Task: estimate the LDA result for Ni₅Te₈ (C2/m) (remark: doubtful: it includes the strain energy of another functional's geometry).
Answer: formation energy -0.1 eV/atom